Simulation summary

Task: estimate the vdW-DF-cx result for TiCoCu (Cmcm, orthorhombic).
Answer: density of electronic states g(E) within roughly 0.2 eV on either side of the Fermi level 0.425 states/eV per atom

Q: What does DFT-r2SCAN give for Cu₅Hg₂Al (I4/mmm, tetragonal)?
A: The density of electronic states g(E) within roughly 0.2 eV on either side of the Fermi level is 0.244 states/eV per atom.

Q: What does mBEEF give for Pd₂AuBi₄ (R-3m, rhombohedral) (under 1 GPa)?
A: The density of electronic states g(E) within roughly 0.2 eV on either side of the Fermi level is 0.373 states/eV per atom.

Task: estimate the DFT-PBEsol result for Y₃IrAl₃SnGe (P-6, hexagonal) (+0.75% [11-20] uniaxial strain).
Answer: density of electronic states g(E) within roughly 0.2 eV on either side of the Fermi level 0.260 states/eV per atom, energy relative to the unstrained structure 0.460 meV atom⁻¹ and longitudinal stress in uniaxial tension (+) or compression (−) 0.971 GPa

Task: estimate the DFT-r2SCAN result for CuCoCl₃I (P1, triclinic).
Answer: density of electronic states g(E) within roughly 0.2 eV on either side of the Fermi level 0.554 states/eV per atom, DOS spin polarization near EF -92.71 % and maximum atom-resolved spin moment 2.605 Bohr magnetons

Task: estimate the DFT-r2SCAN result for discandium carbide (P-3m1, trigonal) (under 4 GPa).
Answer: density of electronic states g(E) within roughly 0.2 eV on either side of the Fermi level 0.722 states/eV per atom and average electron speed at the Fermi level 2.184 10⁵ m/s

Task: estimate the vdW-DF3-opt1 result for ScPtCuZn (F-43m, cubic).
Answer: density of electronic states g(E) within roughly 0.2 eV on either side of the Fermi level 0.498 states/eV per atom and average electron speed at the Fermi level 6.396 10⁵ m/s

Task: estimate the DFT (LDA) result for RhPb₂ (Fm-3m, cubic).
Answer: density of electronic states g(E) within roughly 0.2 eV on either side of the Fermi level 0.496 states/eV per atom, average electron speed at the Fermi level 7.428 10⁵ m/s, Hill-averaged shear modulus GH 27.20 GPa, VRH Young's modulus 74.62 GPa, C11 147.2 GPa and C12 71.82 GPa

Q: What does DFT (LDA) give for BaIn₄GeSi₂ (P4/mmm, tetragonal)?
A: The density of electronic states g(E) within roughly 0.2 eV on either side of the Fermi level is 0.428 states/eV per atom.

Task: estimate the DFT (LDA) result for Mn3Ga2Si (Cmmm).
Answer: density of electronic states g(E) within roughly 0.2 eV on either side of the Fermi level 0.624 states/eV per atom, DOS spin polarization near EF -35.65 % and maximum atom-resolved spin moment 2.217 Bohr magnetons

Q: What does DFT-PBEsol give for Ti₂CuAl₂ (R3m, rhombohedral)?
A: The density of electronic states g(E) within roughly 0.2 eV on either side of the Fermi level is 0.790 states/eV per atom.

Q: What does LAK give for Zr3S2Se2Te2 (P-3m1)?
A: The density of electronic states g(E) within roughly 0.2 eV on either side of the Fermi level is 0.117 states/eV per atom.